Simulation summary

| compound | space group | functional | density of states within about 0.2 eV of the Fermi level [states/eV per atom] |
|---|---|---|---|
| Ru2Pt | R32 | optB88-vdW | 1.207 |